PBEsol on r²SCAN+rVV10 geometries gives rutile TiO2 with 1 Sr for Ti and 2 Ta for Ti in 16 formula units (lowest arrangement found, stress-free, space group P1, the ideal rutile cell's axes a ≤ b) (remark: not checked against measurements; the rutile cell can't hold a distortion that may lower it) a mean Born effective charge of Ta along a of 7.53 e, a mean Born effective charge of Ta along b of 7.77 e, a mean Born effective charge of Ta along c of 8.19 e, a mean Born effective charge of O along a of -2.95 e, a mean Born effective charge of O along b of -2.97 e and a mean Born effective charge of O along c of -3.50 e.